DFT results

CaLa3AlSi5 (#38) by r2SCAN -> mass density 4.48 g/cm3, E_compound − E_competing phases 15 meV/atom, cohesion energy 4.80 eV/atom, electronic DOS g(EF) 0.45 per eV per atom
Ca2Rh5B4 (#69) by r2SCAN -> mass density 7.08 g/cm3, E_compound − E_competing phases 4 meV/atom, cohesion energy 5.80 eV/atom, electronic DOS g(EF) 0.38 per eV per atom
Pt5Ga (#193) by r2SCAN -> mass density 19.09 g/cm3, cohesion energy 5.43 eV/atom, electronic DOS g(EF) 0.959 per eV per atom
Na7Lu8PdS16 (#8) by r2SCAN -> mass density 5.24 g/cm3, E_compound − E_competing phases 44 meV/atom, cohesion energy 4.92 eV/atom
GdCrGe3 (#194) by r2SCAN -> mass density 7.61 g/cm3, E_compound − E_competing phases 59 meV/atom, cohesion energy 4.22 eV/atom, electronic DOS g(EF) 0.27 per eV per atom
Ba2SiSe4 (#62) by r2SCAN+rVV10 -> mass density 4.97 g/cm3, E_compound − E_competing phases 23 meV/atom, cohesion energy 4.56 eV/atom [lab value: Ba2SiSe4 (monoclinic, P21/m): density 4.9 g/cm³ (calculated from X-ray cell)]
alpha-AgGaO2 by r2SCAN -> mass density 7.27 g/cm3, E_compound − E_competing phases -63 meV/atom, cohesion energy 4.27 eV/atom
jadeite-type NaAlGe2O6 (#15) by r2SCAN -> mass density 4.37 g/cm3, E_compound − E_competing phases -5 meV/atom, cohesion energy 5.20 eV/atom